Simulation summary

## tetragonal Ti-Pd-Sn compound TiPd2Sn (P4/mmm, No. 123)
DFT-HSE06 results
theoretical band gap: 0.00 eV